Q: What does optPBE-vdW give for Ta2Te4Ti (space group C2/m, no. 12)?
A: The calculated band gap is 0.0 eV.

Q: What does MACE-MPA-0 (machine-learned potential) give for Nb substituting for Si (site 1 of 2) in two-layer pseudowollastonite (CaSiO3) (space group C2/c) (1 in 6)?
A: The substitution energy is 2.6 eV.

Task: estimate the r²SCAN+rVV10 result for CoPtZn2 (space group P4/mmm, no. 123).
Answer: density of states within about 0.4 eV of the Fermi level 0.288 states/eV per atom, spin polarisation near the Fermi level -16.36 % and largest spin moment on one atom 1.681 μB

Task: estimate the r2SCAN result for the neutral C vacancy (VC) in CGe2Mn2Zr2 (space group I4/mmm, no. 139) (35-atom host supercell).
Answer: mean outward shift of the defect site's first shell of neighbours -0.069 Å and largest shift of a host atom 0.076 Å

Task: estimate the PET-OMat-S (machine-learned potential) result for PdIrTe3 (space group Cmc21).
Answer: shear modulus (Hill average) 37.40 GPa, Young's modulus (Hill average) 99.27 GPa, Poisson's ratio (Hill average) 0.327, longitudinal speed of sound in a polycrystal 3.909 km/s, transverse speed of sound in a polycrystal 1.981 km/s and elastic Debye temperature 230.0 K

Task: estimate the r2SCAN result for a Nb-for-vanadium substitution (Nb_V) in CaO5V2 (space group Pmmn, no. 59) (x_Nb = 12.5%) (remark: not the ground state).
Answer: calculated widest gap near the Fermi level 1.542 eV and calculated gap between filled and empty levels 0.000 eV

Q: What does LDA give for Y6ScInN8 (space group P2/m) (remark: doubtful: it includes the strain energy of another functional's geometry)?
A: The formation energy is -2.1 eV/atom.

Q: What does WC give for a neutral As-on-Mn antisite defect (AsMn) (site 1 of 2) in AsLiMnO5 (space group P-1, no. 2) (32-atom cell, chemical potentials of the pure elements) (remark: doubtful: it includes the strain energy of another functional's geometry)?
A: The formation energy is 2.9 eV.

Q: What does r2SCAN give for AuBaMgZn (space group R3m, no. 160)?
A: The density of states within about 0.2 eV of the Fermi level is 0.499 states/eV per atom and the mean Fermi velocity is 6.171 10⁵ m/s.

Task: estimate the r²SCAN+rVV10 result for neutral interstitial Ni (Ni_i) in In3La3NiPt2 (space group P31m, no. 157) (27-atom cell, chemical potentials of the pure elements).
Answer: formation energy 1.2 eV

Task: estimate the PET-OMat-S (machine-learned potential) result for Eu substituting for Ca in CaPd6Bi (space group P4/mmm) (1 in 4).
Answer: substitution energy -0.1 eV

Q: What does PBEsol give for IrO8Ru3 (space group Immm, no. 71)?
A: The formation energy is -1.1 eV/atom.

Q: What does MACE-MPA-0 (machine-learned potential) give for Ru3Ta (space group P63/mmc, no. 194)?
A: The volume is 15 Å³/atom.

Task: estimate the SOGGA result for the (11-20) surface of MgSc2Au4In (space group R-3m) (11.7 Å film) (remark: doubtful: it includes the strain energy of another functional's geometry).
Answer: surface energy 1.2 J/m2

Q: What does TM give for the Ag2Au3In(0 0 1) surface (space group P2/m, no. 10) (film thickness 12.8 Å) (remark: doubtful: the k-mesh, or the interpolation on it, may be too coarse)?
A: The work function is 4.4 eV.

Task: estimate the r2SCAN result for the neutral In vacancy (VIn) in InNi3S2Sn (space group R-3m, no. 166) (28-atom host supercell).
Answer: density of states within about 0.4 eV of the Fermi level 0.444 states/eV per atom

Task: estimate the TM result for LaO3 (space group Cmcm) (remark: doubtful: it includes the strain energy of another functional's geometry).
Answer: formation energy -2.3 eV/atom

Q: What does SevenNet-0 (machine-learned potential) give for the (001) surface of Ir2O2F3 (space group C2/c) (8.1 Å film)?
A: The surface energy is 0.9 J/m2.

Q: What does SOGGA11-X give for a Br-for-Cl substitution (BrCl) in Cl6Cs2RhTl (space group Fm-3m, no. 225) (sublattice concentration 1/24)?
A: The calculated widest gap near the Fermi level is 5.639 eV and the calculated gap between filled and empty levels is 5.639 eV.

Q: What does HSE06 give for a Cu-for-Ir substitution (CuIr) in AuIrTi4 (space group P4/mmm, no. 123) (sublattice concentration 1/4)?
A: The substitution energy is 2.2 eV.

Q: What does r2SCAN give for the neutral As vacancy (VAs) (site 1 of 5) in As5Ga2In4Sb (space group P1, no. 1) (24-atom host supercell)?
A: The mean outward shift of the defect site's first shell of neighbours is -0.170 Å and the largest shift of a host atom is 0.832 Å.

Q: What does r2SCAN give for SrB6 (space group Pm-3m)?
A: The lattice constant a is 4.191 Å, the density is 3.441 g/cm³, the mean distance to the nearest neighbour is 1.901 Å and the shortest distance between two atoms is 1.703 Å.
When it is measured, a = 4.19 Å (cubic hexaboride) and the density is 3.39 g/cm³.

Task: estimate the PET-OMat-S (machine-learned potential) result for Cs3RbSe12 (space group P1, no. 1).
Answer: transverse speed of sound in a polycrystal 0.924 km/s and elastic Debye temperature 91.47 K

Task: estimate the r2SCAN result for an O-for-N substitution (ON) in NTi3Zn (space group P63/mmc, no. 194) (sublattice concentration 1/6).
Answer: density of states within about 0.4 eV of the Fermi level 0.431 states/eV per atom